Computed values

Q: What does r2SCAN+rVV10 give for Rb3KCdCl6 [#167]?
A: The formation energy from the elements is -2.1 eV per atom.

Task: estimate the r2SCAN+U shifted to the HSE06 gap result for Sr2CoO4 [#64].
Answer: long-wavelength limit of the optical refractive index n_∞ 2.59, electronic part of the relative permittivity (ε_el) 6.70, index of refraction at 589 nm 4.14, Δn(λ → ∞) 0.246, birefringence at 589 nm 1.923 and photon energy at which the direct absorption coefficient reaches 1 μm⁻¹ 1.96 eV

Q: What does r2SCAN give for RbAuF6 [#148]?
A: The band-gap shift per unit pressure is -19.2 meV/GPa, the computed volume deformation potential of the band gap a_V is 0.35 eV, the computed direct-gap volume deformation potential a_V is 0.35 eV and the bulk modulus under hydrostatic loading is 18.3 GPa.

Q: What does r2SCAN give for Rb2WO4 [C2/m]?
A: The spin-orbit-corrected cohesive energy E_coh is 5.28 eV per atom.

Q: What does r2SCAN give for K3SbO4 [P2/c]?
A: The Sb-site V_zz is 10.5 ×10²¹ V/m², the EFG asymmetry parameter η at the Sb site is 0.32, the Sb quadrupolar coupling constant C_Q (absolute value) is 138 MHz and the max. NQR freq. (Sb) is 40.6 MHz.

Task: estimate the r2SCAN result for Pa3Be2Si4 [C2/m].
Answer: real dielectric function ε_1(633 nm) 3.8 and imaginary part of the dielectric function at 633 nm 13

Task: estimate the r2SCAN+rVV10 result for HfSe5 [#63].
Answer: imaginary part of the interband dielectric function at 3 eV 5.0 and imaginary part of the interband dielectric function at 5 eV 8.4

Q: What does r2SCAN+U give for Li2MnCr(PO4)2 [#11]?
A: The average QTAIM atomic volume of Li is 3.2 Å³, the average QTAIM atomic volume of Mn is 10.4 Å³, the average QTAIM atomic volume of Cr is 10.8 Å³, the average QTAIM atomic volume of P is 2.8 Å³ and the average QTAIM atomic volume of O is 14.6 Å³.